Simulation summary

Compound  System  Functional  Remark  Thermochemical threshold energy at 0 K [eV]
gas-phase negative ion formation via e⁻ + XeF<sub>4</sub> → XeF<sub>3</sub> + F⁻  -  CCSD(T)//ωB97X-D3(BJ)  not checked against measurements  -0.84
gas-phase dissociative ionization e⁻ + ZnEt(CF3) → Zn(CF3) + C2H5⁺ + 2 e⁻  -  PBE0-D3(BJ)//ωB97X-D3(BJ)  not checked against measurements  10.92
the gas-phase dissociative ionization e⁻ + Nb(NtBu)(OH) → Nb(NtBu)⁺ + OH + 2 e⁻  -  B2GP-PLYP-D3(BJ)//ωB97X-D3(BJ)  not checked against measurements; a ground state's spin is unsure  11.28
electron-induced cleavage of a free Hf(SH)<sub>3</sub> molecule into neutral Hf(SH)<sub>2</sub>, the SH⁺ fragment ion and 2 outgoing electrons  -  B2GP-PLYP-D3(BJ)//ωB97X-D3(BJ)  not checked against measurements  14.19
gas-phase dissociative ionization e⁻ + Se(NH2)(NEtMe) → Se(NH2) + NEtMe⁺ (rearranged) + 2 e⁻  -  r2SCAN-D4//ωB97X-D3(BJ)  not checked against measurements  7.07
neutral loss of CO on electron ionization of gaseous Pt(CO)<sub>2</sub> (products: Pt(CO)⁺ + CO + 2 e⁻)  -  ωB97M-V//ωB97X-D3(BJ)  not checked against measurements; unsure, as CCSD(T) disagrees  10.85
the gas-phase dissociative electron attachment e⁻ + IrO2(OH)2 → IrO(OH)2 + O⁻  -  CCSD(T)//ωB97X-D3(BJ)  not checked against measurements; some of this molecule's thresholds have a large triples correction  1.83
gas-phase ion-pair formation e⁻ + OEt → MeCHO⁺ + H⁻ + e⁻  parent molecule: ethoxyl radical  PBE0-D3(BJ)//ωB97X-D3(BJ)  not checked against measurements; a structure keeps a stray imaginary mode  10.19
gas-phase dissociative ionization e⁻ + nPr → C2H4⁺ + CH3 + 2 e⁻  parent molecule: propyl radical  r2SCAN-D4//ωB97X-D3(BJ)  not checked against measurements  11.24
neutral loss of NCO on electron ionization of gaseous PH<sub>2</sub>(NCO) (products: PH<sub>2</sub>⁺ + NCO + 2 e⁻)  -  ωB97M-V//ωB97X-D3(BJ)  not checked against measurements  13.28
process SnBrI<sub>2</sub>(g) + e⁻ → SnI<sub>2</sub>⁺(g, rearranged) + Br(g) + 2e⁻  -  PBE0-D3(BJ)//ωB97X-D3(BJ)  not checked against measurements  10.32
the gas-phase dissociative electron attachment e⁻ + nPr → C2H4 + CH3⁻  parent molecule: propyl radical  r2SCAN-D4//ωB97X-D3(BJ)  not checked against measurements  1.20